Within r²SCAN, Ca3Ir4Sn4 (space group No. 217) is found to have a formation enthalpy of -0.6 eV per atom.

The (100) face of RuPt4Pd3 (space group No. 139) (film thickness 9.7 Å) was studied in MACE-MPA-0 (machine-learned potential), where its surface formation energy equals 2.0 J/m².